First-principles data

Calculations on CH2CCHC adsorbed on Ru(0001) precovered with 9.8 O per nm² (1.02 nm² cell) with rev-vdW-DF2 (remark: this method missed its lab check on clean surfaces; the layer rearranges into a higher form than its reference, and a lower one may exist) yield a formation energy (against CH4(g) and H2(g)) of 4.88 eV and a change in adsorption energy from the clean surface (positive if weaker) of 1.54 eV.

With hybrid DFT (HSE06), we obtain for H_i near the m-HfO₂(001)/a-SiO₂ interface (6.3 Å into the amorphous SiO2 from interface 1, bonded to 1 O at charge +1, bonded to 1 Si at charge -1, Fermi level at the VBM of monoclinic HfO2, against H2 molecules) (remark: one site in one model; not checked against measurements) a formation energy (charge +1) of -2.26 eV and a formation energy (charge 0) of 2.32 eV.

Calculations on F occupying the oxygen site in underdense a-InGaZnO₄ (ρ = 5.24 g cm⁻³) (Fermi energy at the conduction band edge, ½F₂ and ½O₂ reference states, O site formerly bound to Ga (1.83 Å), Zn (1.98 Å), In (2.05 Å)) with DD-PBE0 (remark: a learned potential made the glass; not checked against measurements; one site in one model) yield a formation energy (charge +1) of -0.24 eV.

Calculations on interstitial oxygen in amorphous indium gallium zinc oxide (In:Ga:Zn = 2:1:1) (peroxo site (q = 0 geometry), O(1)–In 2.12/2.22 Å, O(2)–Zn 2.01 Å, O(2)–In 2.16 Å, E_F = E_CBM, vs. ½O₂) with hybrid DFT (HSE06) (remark: a learned potential made the glass; not checked against measurements, and a related check on crystals missed; one site in one model) yield a formation energy (charge 0) of 0.56 eV and a formation energy (charge -2) of -0.10 eV.